Computed values

According to vdW-DF2, Mo6GaGe (Pm-3) (remark: doubtful: it includes the strain energy of another functional's geometry) has an excess enthalpy over a mechanical mixture of Pm-3n Mo3Ge and Pm-3n Mo3Ga of -8.149 meV atom⁻¹.